Calculations on a free-standing 0.66 nm thick (100) film of TaN (space group Fm-3m) (3 atomic layers, 300 K, current along [011], by projection on atomic spheres) with r2SCAN meta-GGA yield a layer-resolved ballistic conductance fraction (layer 1 from the top, mixed Ta–N plane) of 34.5 % and a layer-resolved ballistic conductance fraction (layer 2 from the top, mixed Ta–N plane) of 30.9 %.
With r2SCAN meta-GGA, we obtain for a freestanding (010) thin film (t = 1.24 nm) of titanium disilicide (space group #70) (a < b < c setting, 18 atomic layers, Si-terminated on both faces with the cut 0.72 Å above the next Ti layer, ordered O adlayer of 4.9 atoms/nm² on the top face, 300 K, current along [100], projected onto atomic spheres) a layer-resolved ballistic conductance fraction (layer 18 from the top, Si plane) of 2.9 %.
With r2SCAN meta-GGA, we obtain for a freestanding (0001) thin film (t = 1.48 nm) of vanadium disilicide (space group #180) (7-layer slab at 300 K, current in the [112̄0] direction, from site projections within atomic spheres) (remark: magnetic here, unlike the bulk, perhaps spuriously) a layer-resolved ballistic conductance fraction (layer 7 from the top, mixed V–Si plane) of 10.6 %.
With r2SCAN meta-GGA, we obtain for an isolated [001] nanowire with a diameter of 0.84 nm, made of rhodium silicide (space group #62) (wire stoichiometry Rh₁₃Si₁₃, 26-atom 1D unit cell, axial current, 300 K, resolved by projection on spheres around the atoms) (remark: partly reconstructed from the ideal cut) a fraction of the ballistic conductance carried by undercoordinated atoms of 80.0 %.
With DFT (PBEsol), we obtain for a free-standing 0.8 nm thick (111) film of Ni (space group Fm-3m) (4 atomic layers, 300 K, current along [10-1], by projection on atomic spheres) a relative contribution of atomic layer 1 from the top to the ballistic conductance of 26.8 % and a relative contribution of atomic layer 2 from the top to the ballistic conductance of 23.2 %.
Calculations on a free-standing 0.94 nm diameter [100] nanowire of PtAl2 (space group Fm-3m) (24 atoms per repeat, as Al16Pt8, 300 K, current along the wire, by projection on atomic spheres) with r2SCAN meta-GGA yield a fraction of the ballistic conductance carried by undercoordinated atoms of 79.0 %.
Calculations on an isolated [110] nanowire with a diameter of 1.05 nm, made of hafnium mononitride (space group #225) (wire stoichiometry Hf₁₂N₁₂, 24-atom 1D unit cell, axial current, 300 K, resolved by projection on spheres around the atoms) with r2SCAN meta-GGA (remark: magnetic here, unlike the bulk, perhaps spuriously) yield a fraction of the ballistic conductance carried by undercoordinated atoms of 67.0 %.
Calculations on a freestanding (110) thin film (t = 4.06 nm) of ScAl (space group #221) (17-layer slab at 300 K, current in the [001] direction, from site projections within atomic spheres) with r2SCAN meta-GGA yield a layer-resolved ballistic conductance fraction (layer 7 from the top, mixed Al–Sc plane) of 5.9 %, a layer-resolved ballistic conductance fraction (layer 8 from the top, mixed Al–Sc plane) of 5.8 %, a layer-resolved ballistic conductance fraction (layer 9 from the top, mixed Al–Sc plane) of 5.7 %, a layer-resolved ballistic conductance fraction (layer 10 from the top, mixed Al–Sc plane) of 5.8 %, a layer-resolved ballistic conductance fraction (layer 11 from the top, mixed Al–Sc plane) of 5.9 % and a layer-resolved ballistic conductance fraction (layer 12 from the top, mixed Al–Sc plane) of 5.7 %.
With r2SCAN meta-GGA, we obtain for a freestanding (100) thin film (t = 1.83 nm) of Al₂Sc (space group #227) (19-layer slab, both surfaces Al-terminated, T = 300 K, transport along the lower-conductance in-plane <110> direction, atomic-sphere projection) a layer-resolved ballistic conductance fraction (layer 13 from the top, Al plane) of 1.5 %, a layer-resolved ballistic conductance fraction (layer 14 from the top, Sc plane) of 8.3 %, a layer-resolved ballistic conductance fraction (layer 15 from the top, Al plane) of 1.5 %, a layer-resolved ballistic conductance fraction (layer 16 from the top, Sc plane) of 6.7 %, a layer-resolved ballistic conductance fraction (layer 17 from the top, Al plane) of 1.3 % and a layer-resolved ballistic conductance fraction (layer 18 from the top, Sc plane) of 8.1 %.
Calculations on a freestanding (100) thin film (t = 1.28 nm) of nickel monosilicide (space group #62) (conduction along [010] at 300 K, partitioned by atomic-sphere projection weights, slab of 20 atomic layers cleaved to leave Si 0.87 Å above the underlying Ni plane on each face, ordered array of 5.4 F adatoms per nm² on the upper face) with r2SCAN meta-GGA yield a layer-resolved ballistic conductance fraction (layer 18 from the top, Ni plane) of 9.0 %, a layer-resolved ballistic conductance fraction (layer 19 from the top, Ni plane) of 12.5 % and a layer-resolved ballistic conductance fraction (layer 20 from the top, Si plane) of 3.0 %.
Calculations on a freestanding (101) thin film (t = 1.19 nm) of molybdenum disilicide (space group #139) (conduction along [010] at 300 K, partitioned by atomic-sphere projection weights, slab of 12 atomic layers cleaved to leave Si 0.99 Å above the underlying Mo plane on each face, ordered array of 7.4 F adatoms per nm² on the upper face) with r2SCAN meta-GGA yield a layer-resolved ballistic conductance fraction (layer 6 from the top, Si plane) of 0.9 %, a layer-resolved ballistic conductance fraction (layer 7 from the top, Si plane) of 1.1 %, a layer-resolved ballistic conductance fraction (layer 8 from the top, Mo plane) of 20.2 %, a layer-resolved ballistic conductance fraction (layer 9 from the top, Si plane) of 2.1 %, a layer-resolved ballistic conductance fraction (layer 10 from the top, Si plane) of 2.3 % and a layer-resolved ballistic conductance fraction (layer 11 from the top, Mo plane) of 48.2 %.